Simulation summary

Q: What does DFT (r2SCAN) give for La2Rh3Sn (R-3m)?
A: The density of electronic states at εF is 0.50 per eV per atom.

Q: What does DFT (r2SCAN) give for Au6Si3Y2 (P-62m)?
A: The mean atomic volume is 19.4 Å^3/atom.

Task: estimate the DFT (r2SCAN) result for Ta7Nb (I4/mmm).
Answer: spectral extent of optical hyperbolicity 0.00 eV and absorptive part ε2 of the interband dielectric function averaged from 800 to 2500 nm 7.8

Task: estimate the r²SCAN shifted to the HSE06 gap result for Ca2LuO6Sb (C2/m).
Answer: photon energy hν at the 1 per micron onset of direct absorption 5.73 eV, calculated offset of the absorption onset above the band gap 0.19 eV, photon energy hν at the 10 per micron onset of direct absorption 6.31 eV, α_dir(589 nm) 0.00 per μm and ideal solar cell efficiency for a 0.5 μm thick absorber with direct absorption only 0.0 %

Q: What does r²SCAN+rVV10 give for scandium iodate (Sc(IO3)3) (R-3)?
A: The bandgap pressure coefficient αP is -52.7 meV/GPa, the calculated volume deformation potential of the band gap aV is 2.13 eV, the calculated aV (lowest direct gap) is 1.70 eV and the hydrostatic bulk modulus is 40.4 GPa.

Task: estimate the r²SCAN+U result for Ca2Cl2CoO10Te4 (P-1).
Answer: 3p orbital population per Cl atom (occupied states) 5.7, band center ε_3p − E_VBM of occupied Cl states -1.66 eV, 2p orbital population per O atom (occupied states) 5.1 and band center ε_2p − E_VBM of occupied O states -3.04 eV

Task: estimate the DFT (r2SCAN) result for LaMgTl (P-62m).
Answer: plasmonic figure of merit −ε′/ε″ at 633 nm 0.18, percentage of solar radiation absorbed by an opaque slab 40 %, daylight transmittance of a 10 nm film 19 %, spectral extent of optical hyperbolicity 0.00 eV and absorptive part ε2 of the interband dielectric function averaged from 800 to 2500 nm 36

Task: estimate the r²SCAN+rVV10 result for LiTl2CuTe2 (Ibam).
Answer: electron density-of-states effective mass 0.57 m₀, effective conduction band density of states (300 K) 1.1e+19 cm⁻³, energy separation to the next conduction band 0.94 eV, effective hole mass 0.59 m₀, mdh* 3.9 m₀ and valence-band effective DOS at 300 K 1.9e+20 cm⁻³

Task: estimate the r²SCAN+U result for rubidium hexafluorouranate(IV) (Rb2UF6) (Immm).
Answer: heat of formation -3.65 eV per atom

Q: What does DFT (r2SCAN) give for Ca2RhIrSb2 (Ibam)?
A: The density of electronic states at εF is 0.48 per eV per atom.

Q: What does r²SCAN+rVV10 give for C14H18N4O4S2 (P-1)?
A: The principal component of the electric field gradient at the sulfur site is -20.0 ×10²¹ V/m², the quadrupole asymmetry parameter for sulfur is 0.41, the magnitude of the S quadrupole coupling constant is 33.6 MHz and the highest NQR transition frequency for S is 17.2 MHz.

Q: What does DFT (r2SCAN) give for Ag3Ca2Ga4In (P-4m2)?
A: The 4d orbital population per Ag atom (occupied states) is 9.7, the EF-referenced center of mass of the occupied Ag 4d partial DOS is -5.35 eV, the 5s orbital population per In atom (occupied states) is 1.0, the EF-referenced center of mass of the occupied In 5s partial DOS is -6.15 eV, the 5p orbital population per In atom (occupied states) is 2.3 and the EF-referenced center of mass of the occupied In 5p partial DOS is -3.52 eV.

Q: What does DFT (r2SCAN) give for NiPt3 (I4/mmm)?
A: The μ_Ni is 1.00 μB.

Task: estimate the DFT (r2SCAN) result for Gd2Co7-type La2Ni7.
Answer: elastic tensor component C11 197 GPa, elastic tensor component C12 114 GPa, elastic tensor component C13 86.3 GPa, elastic tensor component C33 211 GPa, elastic tensor component C44 46.9 GPa and elastic tensor component C14 6.1 GPa

Q: What does r²SCAN+U give for Br3Ce2N (I41/a)?
A: The ΔE_hull is 0.0 meV/atom and the density ρ is 5.38 g/cm3.

Task: estimate the DFT (r2SCAN) result for Ag2PuS3 (Immm).
Answer: volume magnetization μ0M 0.38 T and degree of spin polarisation at the Fermi energy 61 %

Q: What does DFT (r2SCAN) give for In2La8Rh (C2/m)?
A: The B0 is 42 GPa.

Task: estimate the r²SCAN+rVV10 result for KNa2LaBr6 (R3).
Answer: effective hole mass parallel to the ab plane 17 m₀ and c-axis hole effective mass 17 m₀

Q: What does r²SCAN+rVV10 give for Cl3ErNY (C2/m)?
A: The me* along b is 0.97 m₀, the electron mass 12° off the a-axis is 1.4 m₀ and the me* at 12° from the ab-plane normal is 4.7 m₀.

Task: estimate the DFT (r2SCAN) result for Ba2MoN5Nb (Cmc21).
Answer: electron density-of-states effective mass 3.4 m₀, effective conduction band density of states (300 K) 1.6e+20 cm⁻³, energy separation to the next conduction band 0.00 eV, effective hole mass 2.2 m₀, mdh* 3.7 m₀ and valence-band effective DOS at 300 K 1.8e+20 cm⁻³

Q: What does DFT (r2SCAN) give for AmCu2F8Na (I422)?
A: The heat of formation is -2.77 eV per atom.

Q: What does r²SCAN + SOC give for Y2CSe (R-3m)?
A: The r2SCAN band gap with spin-orbit coupling is 0.00 eV.

Task: estimate the DFT (r2SCAN) result for Al3NiZr (Pnma).
Answer: average Bader volume of Zr 16.9 Å3, average Bader volume of Ni 27.7 Å3 and average Bader volume of Al 11.5 Å3

Task: estimate the DFT (r2SCAN) result for Ca2Zn(BO3)2 (C2/m).
Answer: 3d orbital population per Zn atom (occupied states) 9.9, band center ε_3d − E_VBM of occupied Zn states -4.29 eV, 2p orbital population per B atom (occupied states) 1.0, band center ε_2p − E_VBM of occupied B states -4.70 eV, 2p orbital population per O atom (occupied states) 5.1 and band center ε_2p − E_VBM of occupied O states -2.97 eV

Task: estimate the DFT (r2SCAN) result for Ag2O4Rb3 (Cmcm).
Answer: heat of formation -0.89 eV per atom

Task: estimate the DFT (r2SCAN) result for HfIr2Sc3 (Pmc21).
Answer: CIE L* 74, a* (CIELAB colour) 3, b* 2 and colour coordinate C* (CIELAB) 4

Q: What does DFT (r2SCAN) give for Al4InS7 (Pmn21)?
A: The 5s orbital population per In atom (occupied states) is 1.3, the band center ε_5s − E_VBM of occupied In states is -3.79 eV, the 5p orbital population per In atom (occupied states) is 1.2, the 3p orbital population per Al atom (occupied states) is 1.6, the 3p orbital population per S atom (occupied states) is 4.7 and the band center ε_3p − E_VBM of occupied S states is -2.77 eV.

Q: What does r²SCAN+rVV10 give for AgCl6K2Tl (P21/c)?
A: The mean atomic volume is 26.5 Å^3/atom.

Task: estimate the DFT (r2SCAN) result for S6SiTa3 (P63/mcm).
Answer: calculated Eg^SOC 0.00 eV

Task: estimate the DFT (r2SCAN) result for CuIrRh (P63mc).
Answer: ε2^inter(3 eV) 17 and ε2^inter(5 eV) 5.2

Task: estimate the r²SCAN+rVV10 result for NpRb2S6Y2 (C2/m).
Answer: electron band mass 4.50 m₀

Q: What does DFT (r2SCAN) give for Ag2Ga8Zn (C2/m)?
A: The plasma energy ħω_p is 5.77 eV, the r.m.s. Fermi speed is 9.09 ×10⁵ m/s, the ρλ is 14.3 ×10⁻¹⁶ Ω m², the minimum plasma frequency is 5.06 eV, the plasma frequency along the direction where it is highest is 6.47 eV and the resistivity–mean free path product along the best axis is 11.5 ×10⁻¹⁶ Ω m².